Calculated properties

Crystal; Symmetry; Case; Theory; Remark; Ionization potential [eV]; measured
(10-11) ilmenite ZnSnO3 surface; -; 8.8 Å thick film; PBEsol; -; 6.88; -
fluorite CdF2; Fm-3m; (111) surface, 12.7 Å film; HSE06@PBE; -; 9.97; CdF2 (Fm-3m): ionisation energy 11.7 eV (photoemission threshold, Ar-sputtered and annealed surface, UPS)
(11-20) BeGePAs surface; R3m, No. 160; 3.8 Å thick film; PBEsol; -; 5.56; -
SiO2; -; (10-10) film, about 7 Å thick, with S for the outermost O; PBEsol; -; 6.58; -
(10-10) ordered Sn0.25Ge0.75 surface; P-3m1, No. 164; 14.4 Å slab, dangling bonds saturated with H; PBEsol; -; 4.18; -
BaAsBr; Cc; (010) surface, 9.8 Å film; LDA; doubtful: the cells may differ in a second way, such as a distortion that only some of them made, so their differences needn't come from the stated change; 3.86; -
(101) InTe surface; I4/mcm, No. 140; 8.1 Å thick film; HSEsol; -; 4.56; -
(100) CsNa2BO3 surface; Pmmn, No. 59; 5.9 Å thick film; HSE06@PBE; -; 4.11; -
InAl2N2As; P3m1; (11-20) surface, 7.0 Å film; r2SCAN+D3(BJ); -; 4.81; -
(001) HfOS surface; P2_13, No. 198; 11.3 Å thick film; PBEsol; -; 5.09; -
HfO2; P42/nmc; (100) surface, 14.2 Å film; HSE06@PBE; -; 6.88; -
(110) chalcopyrite CuInTe2 surface; -; 8.9 Å thick film; PBE; -; 4.73; -